Calculated properties

Crystal, Case, Theory, Remark, Result
amorphous Al₂O₃ surface with an OH density of 7.2 nm⁻², "reaction Mo(CO)6 → Mo(CO)5* + CO at a full inhibitor layer of pivalic acid (bound by tBuCOOH + OH* → C5H9O2* + H2O; 3.6 per nm²), less one molecule per cell,, in-plane cell area 1.11 nm², pressure of the gas 10 Pa", transition-state theory on ωB97M-V//r2SCAN+rVV10, not checked against measurements; one patch of a glass that a learned potential made; the slab has a lower form; with estimated vibrations, "log10 of the net rate per site in s⁻¹ at 150 °C, ignoring competing reactions -14.9; log10 of the net rate per site in s⁻¹ at 250 °C, ignoring competing reactions -12.1; log10 of the net rate per site in s⁻¹ at 350 °C, ignoring competing reactions -10.2"
amorphous HfO₂ surface with an OH density of 6.7 nm⁻², "reaction O-H* + Hf(OtBu)4 → O-Hf(OtBu)3* + tBuOH (Hf(OtBu)4 = tetrakis(tert-butoxo)hafnium) at a full inhibitor layer of aniline (bound by aniline + OH* → C6H6N* + H2O; 4.2 per nm²), less one molecule per cell,, in-plane cell area 1.19 nm², pressure of the gas 10 Pa", transition-state theory on HSE06-D3(BJ)//r2SCAN+rVV10, "not checked against measurements; a surface atom is drawn up, over an unknown barrier; an unconfirmed saddle; crowded by its periodic images; one patch of a glass that a learned potential made; with estimated vibrations", "log10 of the net rate per site in s⁻¹ at 150 °C, ignoring competing reactions -12.0; log10 of the net rate per site in s⁻¹ at 250 °C, ignoring competing reactions -10.9; log10 of the net rate per site in s⁻¹ at 350 °C, ignoring competing reactions -10.1"
amorphous SiO₂ surface with an OH density of 4.1 nm⁻², "reaction O-H* + MoO2Br2 → O-MoO2Br* + HBr at a full inhibitor layer of (dimethylamino)trimethylsilane (bound by SiMe3(NMe2) + H* → SiC3H9* + C2H7N; 2.8 per nm²), in-plane cell area 1.45 nm², pressure of the gas 10 Pa", transition-state theory on HSE06-D3(BJ)//r2SCAN+rVV10, not checked against measurements; one patch of a glass that a learned potential made; the slab has a lower form; with estimated vibrations, "log10 of the net rate per site in s⁻¹ at 250 °C, ignoring competing reactions -8.3; log10 of the net rate per site in s⁻¹ at 400 °C, ignoring competing reactions -6.8; log10 of the net rate per site in s⁻¹ at 550 °C, ignoring competing reactions -5.7"
a-Si₃N₄ surface bearing 4.3 NH₂ groups and 4.3 NH groups per nm², "reaction N-H* + Ru(EtCp)2 → N-Ru(EtCp)* + EtCpH (Ru(EtCp)2 = bis(ethylcyclopentadienyl)ruthenium) at a full inhibitor layer of butanal (bound by butanal → C4H8O*; 0.9 per nm²), in-plane cell area 1.16 nm², pressure of the gas 10 Pa", transition-state theory on optB88-vdW//r2SCAN+rVV10, not checked against measurements; its edge-sharing tetrahedra may be unusually reactive; one patch of a glass that a learned potential made; the slab has a lower form; with estimated vibrations, "log10 of the net rate per site in s⁻¹ at 150 °C, ignoring competing reactions -14.4; log10 of the net rate per site in s⁻¹ at 250 °C, ignoring competing reactions -11.6; log10 of the net rate per site in s⁻¹ at 350 °C, ignoring competing reactions -10.0"
"amorphous TiO₂ slab with a coverage of 4.1 OH nm⁻², holding the O-Ru(PhEt)(Et-chd·H)* complex from addition of Ru(PhEt)(Et-chd) to O-H*", "reaction Ru(PhEt)(Et-chd·H)* + H2 → RuH(PhEt)(Et-chd·H)* + H* (with that H on an atom that held the fragment), in-plane cell area 1.46 nm², pressure of the gas 10 Pa", transition-state theory on r2SCAN+rVV10, "not checked against measurements; a by-product's leaving isn't counted; a lower path may exist; a product has no bond to the surface, and might desorb; one patch of a glass that a learned potential made; other bonds change too; the precursor's own reaction is doubtful; the product can fall back, so it assumes a further step that takes 1 s; with estimated vibrations", "log10 of the net rate per site in s⁻¹ at 150 °C, ignoring competing reactions -10.4; log10 of the net rate per site in s⁻¹ at 250 °C, ignoring competing reactions -8.7; log10 of the net rate per site in s⁻¹ at 350 °C, ignoring competing reactions -8.9; log10 of the net rate per site in s⁻¹ at 450 °C, ignoring competing reactions -9.1"
Si(100)-(2×1):H with one H per dimer atom, "reaction Ru(PhEt)(Et-chd) → Ru(PhEt)* + Et-chd (Ru(PhEt)(Et-chd) = (1-ethyl-1,4-cyclohexadiene)(ethylbenzene)ruthenium), in-plane cell area 1.18 nm², pressure of the gas 10 Pa", transition-state theory on optB88-vdW//r2SCAN+rVV10, "r2SCAN+rVV10 missed its lab check on sticking probabilities; a lower path may exist; from a constrained structure, not a true saddle; other bonds change too; with estimated vibrations", "log10 of the net rate per site in s⁻¹ at 150 °C, ignoring competing reactions 1.1; log10 of the net rate per site in s⁻¹ at 250 °C, ignoring competing reactions 0.1; log10 of the net rate per site in s⁻¹ at 350 °C, ignoring competing reactions -0.6; log10 of the net rate per site in s⁻¹ at 450 °C, ignoring competing reactions -1.0"
bare (0001) face of ruthenium, "reaction SiH4 → SiH3* + H*, in-plane cell area 1.01 nm², pressure of the gas 10 Pa", transition-state theory on optB88-vdW//r2SCAN+rVV10, "r2SCAN+rVV10 missed its lab check on sticking probabilities; a lower, reacted state exists; an upper limit; no saddle was found; other bonds change too", "log10 of the net rate per site in s⁻¹ at 150 °C, ignoring competing reactions 4.7; log10 of the net rate per site in s⁻¹ at 250 °C, ignoring competing reactions 4.6; log10 of the net rate per site in s⁻¹ at 350 °C, ignoring competing reactions 4.6; log10 of the net rate per site in s⁻¹ at 450 °C, ignoring competing reactions 4.5"
"amorphous MoO₃ slab with a surface OH density of 4.1 per nm², modeling the native oxide on molybdenum", "reaction MoOCl4 → MoOCl3* + Cl*, in-plane cell area 1.46 nm², pressure of the gas 10 Pa", transition-state theory on r2SCAN+rVV10, "this method missed its lab check on sticking probabilities; from a constrained structure, not a true saddle; one patch of a glass that a learned potential made; the product can fall back, so it assumes a further step that takes 1 s; with estimated vibrations", "log10 of the net rate per site in s⁻¹ at 150 °C, ignoring competing reactions -2.7; log10 of the net rate per site in s⁻¹ at 250 °C, ignoring competing reactions -4.8; log10 of the net rate per site in s⁻¹ at 350 °C, ignoring competing reactions -6.3; log10 of the net rate per site in s⁻¹ at 450 °C, ignoring competing reactions -7.3"
amorphous Ta₂O₅ surface with an OH density of 4.7 nm⁻², "reaction O-H* + Hf(NMe2)4 → O-Hf(NMe2)3* + HNMe2 (Hf(NMe2)4 = tetrakis(dimethylamido)hafnium) at a full inhibitor layer of butanethiol (bound by BuSH + OH* → C4H9S* + H2O; 3.1 per nm²), less one molecule per cell,, in-plane cell area 1.27 nm², pressure of the gas 10 Pa", transition-state theory on HSE06-D3(BJ)//r2SCAN+rVV10, not checked against measurements; an upper limit; one patch of a glass that a learned potential made; other bonds change too; the slab has a lower form; with estimated vibrations, "log10 of the net rate per site in s⁻¹ at 150 °C, ignoring competing reactions 4.1; log10 of the net rate per site in s⁻¹ at 250 °C, ignoring competing reactions 4.1; log10 of the net rate per site in s⁻¹ at 350 °C, ignoring competing reactions 4.0"
bare (110) face of tungsten, "reaction Hf(NMe2)4 → C8H23HfN4* + H* (by C-H scission; Hf(NMe2)4 = tetrakis(dimethylamido)hafnium) at a full inhibitor layer of trichloro(propyl)silane (bound by Si(nPr)Cl3 → SiC3H7* + 3 Cl*; 1.3 per nm²), in-plane cell area 1.48 nm², pressure of the gas 10 Pa", transition-state theory on r2SCAN+rVV10, "not checked against measurements; assumes that the H is carried off; the inhibitors move aside, over an unknown barrier; with estimated vibrations", "log10 of the net rate per site in s⁻¹ at 150 °C, ignoring competing reactions 0.1; log10 of the net rate per site in s⁻¹ at 250 °C, ignoring competing reactions -1.0; log10 of the net rate per site in s⁻¹ at 350 °C, ignoring competing reactions -1.9"
bare (110) face of molybdenum, "reaction MoO2Cl2 → MoO2Cl* + Cl* at a full inhibitor layer of butylamine (bound by BuNH2 → C4H10N* + ½ H2; 5.9 per nm²), less one molecule per cell,, in-plane cell area 1.54 nm², pressure of the gas 10 Pa", transition-state theory on rev-vdW-DF2//r2SCAN+rVV10, "not checked against measurements; from a constrained structure, not a true saddle; the adsorbed precursor is ionized, so this holds only at about one per cell; the inhibitors move aside, over an unknown barrier; the rate leaves out the wait in a deeper state, so may be far too fast; the top may be a constrained point on the way into the layer; with estimated vibrations", "log10 of the net rate per site in s⁻¹ at 250 °C, ignoring competing reactions -7.1; log10 of the net rate per site in s⁻¹ at 400 °C, ignoring competing reactions -5.6; log10 of the net rate per site in s⁻¹ at 550 °C, ignoring competing reactions -4.6"
bare (111) face of copper, "reaction HfCl4 → HfCl3* + Cl*, in-plane cell area 0.88 nm², pressure of the gas 10 Pa", transition-state theory on optB88-vdW//r2SCAN+rVV10, "r2SCAN+rVV10 missed its lab check on sticking probabilities; the product can fall back, so it assumes a further step that takes 1 s", "log10 of the net rate per site in s⁻¹ at 150 °C, ignoring competing reactions -3.9; log10 of the net rate per site in s⁻¹ at 250 °C, ignoring competing reactions -5.5; log10 of the net rate per site in s⁻¹ at 350 °C, ignoring competing reactions -6.5; log10 of the net rate per site in s⁻¹ at 450 °C, ignoring competing reactions -7.3"
"native oxide of Co metal (wurtzite CoO(0001) model, 5.7 bridging OH groups per nm²)", "reaction Mo(NMe2)4 → Mo(NMe2)3* + NMe2* (with further changes of bonds; Mo(NMe2)4 = tetrakis(dimethylamido)molybdenum), in-plane cell area 1.40 nm², pressure of the gas 10 Pa", transition-state theory on r2SCAN+rVV10, "this method missed its lab check on sticking probabilities; an electron probably moves on adsorption; includes a rearrangement of the surface; other bonds change too; the product can fall back, so it assumes a further step that takes 1 s; with estimated vibrations", "log10 of the net rate per site in s⁻¹ at 150 °C, ignoring competing reactions 3.4; log10 of the net rate per site in s⁻¹ at 250 °C, ignoring competing reactions 2.7; log10 of the net rate per site in s⁻¹ at 350 °C, ignoring competing reactions 0.6; log10 of the net rate per site in s⁻¹ at 450 °C, ignoring competing reactions -1.9"
bare (0001) face of cobalt, "reaction [C5H14NSi]* + MoO2Cl2 → Cl* + [C5H14NSi]MoO2Cl* at a full inhibitor layer of (dimethylamino)trimethylsilane (bound by SiMe3(NMe2) → SiC5H14N* + ½ H2; 2.0 per nm²), less one molecule per cell,, in-plane cell area 1.47 nm², pressure of the gas 10 Pa", transition-state theory on optB88-vdW//r2SCAN+rVV10, "not checked against measurements; other bonds change too; the product can fall back, so it assumes a further step that takes 1 s; with estimated vibrations", "log10 of the net rate per site in s⁻¹ at 250 °C, ignoring competing reactions 0.0; log10 of the net rate per site in s⁻¹ at 400 °C, ignoring competing reactions 0.0; log10 of the net rate per site in s⁻¹ at 550 °C, ignoring competing reactions 0.0"
"monoclinic ZrO₂(1̄11), hydroxylated (4.5 bridging OH per nm²)", "reaction O-H* + MoCl5 → O-MoCl4* + HCl at a full inhibitor layer of bis(dimethylamino)dimethylsilane (bound by SiMe2(NMe2)2 + H* → SiC4H12N* + C2H7N; 2.3 per nm²), less one molecule per cell,, in-plane cell area 1.33 nm², pressure of the gas 10 Pa", transition-state theory on HSE06-D3(BJ)//r2SCAN+rVV10, not checked against measurements; with estimated vibrations, "log10 of the net rate per site in s⁻¹ at 250 °C, ignoring competing reactions -5.2; log10 of the net rate per site in s⁻¹ at 400 °C, ignoring competing reactions -1.0; log10 of the net rate per site in s⁻¹ at 550 °C, ignoring competing reactions 1.7"
"TiN(111) capped by 1 ML O in the next-layer N positions, with one in three O bearing H", "reaction OH* + Hacac → acac* + H2O (Hacac = acetylacetone (enol)), in-plane cell area 0.93 nm², pressure of the gas 10 Pa", transition-state theory on optB88-vdW//r2SCAN+rVV10, r2SCAN+rVV10 missed its lab check on sticking probabilities; a higher saddle may lie on the way, "log10 of the net rate per site in s⁻¹ at 150 °C, ignoring competing reactions -23.6; log10 of the net rate per site in s⁻¹ at 250 °C, ignoring competing reactions -19.2; log10 of the net rate per site in s⁻¹ at 350 °C, ignoring competing reactions -16.2; log10 of the net rate per site in s⁻¹ at 450 °C, ignoring competing reactions -14.0"
AlN(0001) with 0.75 ML NH₂ + 0.25 ML NH₃ on the surface Al atoms, "reaction NH2* + BuPO3H2 → O2P(OH)Bu* + NH3 (BuPO3H2 = butylphosphonic acid), in-plane cell area 1.00 nm², pressure of the gas 10 Pa", transition-state theory on HSE06-D3(BJ)//r2SCAN+rVV10, r2SCAN+rVV10 missed its lab check on sticking probabilities; a higher saddle may lie on the way; the polar slab has an unscreened field; with estimated vibrations, "log10 of the net rate per site in s⁻¹ at 150 °C, ignoring competing reactions -25.5; log10 of the net rate per site in s⁻¹ at 250 °C, ignoring competing reactions -21.1; log10 of the net rate per site in s⁻¹ at 350 °C, ignoring competing reactions -18.1; log10 of the net rate per site in s⁻¹ at 450 °C, ignoring competing reactions -16.0"